crystal  symmetry  functional  result
Pd2PtSn  P4/mmm  DFT-r2SCAN  free-carrier plasma energy without interband screening 1.95 eV; lowest bare plasma energy over all polarisations 1.88 eV; −Re(ε)/Im(ε) at a wavelength of 633 nm 0.19; solar absorptance α_s (opaque) 36 %; visible light transmittance of a 10 nm film 13 %; absorptive part ε_2 of the interband dielectric function averaged from 800 to 2500 nm 41
K6AuI5  C2/m  r²SCAN+rVV10  calculated lowest direct bandgap including spin-orbit interaction 4.05 eV